Simulation summary

r2SCAN+rVV10 gives hexagonal potassium zinc arsenide (KZnAs) [#194] a quadrupole coupling size (Zn) of 37.5 MHz, a highest NQR line (Zn) of 11.2 MHz, a field gradient Vzz (As) of -5.61 ×10²¹ V/m², a field gradient's asymmetry (As) of 0.00, a quadrupole coupling size (As) of 42.2 MHz and a highest NQR line (As) of 21.1 MHz.
r²SCAN gives Mo2Cr21C6 [Fm-3m] a field gradient Vzz (Mo) of -0.60 ×10²¹ V/m², a field gradient's asymmetry (Mo) of 0.78, a quadrupole coupling size (Mo) of 0.319 MHz, a highest NQR line (Mo) of 0.088 MHz, a field gradient Vzz (C) of 0.49 ×10²¹ V/m² and a field gradient's asymmetry (C) of 0.23.
r²SCAN predicts that NdBi2O4I [P4/mmm] has an electron density of states mass of 0.27 m_e, an effective density of conduction states at 300 K of 3.4e+18 per cm³, a distance to the next conduction band of 1.65 eV, a hole mass of 0.85 m_e, a hole density of states mass of 3.3 m_e and an effective density of valence states at 300 K of 1.5e+20 per cm³.
r²SCAN gives Sr2MgRh4Ge3 [P-4m2] an interband ε2 (0.5 eV) of 51, an interband ε2 (0.75 eV) of 46, an interband ε2 (1 eV) of 35, an interband ε2 (1.25 eV) of 26, an interband ε2 (1.5 eV) of 20 and an interband ε2 (2 eV) of 17.
r²SCAN gives monoclinic barium vanadium nitride (BaVN₃) [#11] a nearest neighbours (N–N) of 1.32 Å, a nearest neighbours (V–N) of 1.75 Å and a nearest neighbours (Ba–N) of 2.76 Å.
r²SCAN gives L12 YPt₃ an interband ε2 (3 eV) of 16 and an interband ε2 (5 eV) of 11.
HSE06 predicts that TlMnSbCl6 [P312] has a sizes of the largest moments within atomic spheres (Mn) of 4.50 μB.
r²SCAN predicts that orthorhombic potassium technetium oxide (K₃TcO₄) [#31] has an energy above hull of 13 meV/atom, a cohesive energy of 4.23 eV/atom and a density of 3.01 g/cm³.